Calculated properties

Calculations on interstitial Ar in In4AsP3 in P-43m (an ordered alloy) with DD-RSH-CAM yield a closest argon–indium distance, charge state +2 of 2.78 Å and a closest argon–indium distance, charge state 0 of 2.79 Å.